Simulation summary

Compound; Space group; Case; Method; Remark; Result
Cu5NiO8; R-3m; -; MACE-MPA-0 (machine-learned potential); without LO-TO splitting; maximum zone-center phonon frequency (no LO-TO splitting) 537 cm^-1
lithium thioantimonate; P-43m; -; r2SCAN meta-GGA; -; bulk modulus B0 10 GPa
PtPd5Ge2Si; Pm; +1% uniaxial strain along [100]; PET-OMat-S (machine-learned potential); -; "E_strained − E_unstrained 0.324 meV/atom; uniaxial stress σ (positive in tension) 0.303 GPa"
In2Ga3AlN6; Cm; -3% biaxial strain in the (001) plane; HSE06@PBE; -; theoretical band-gap energy 2.17 eV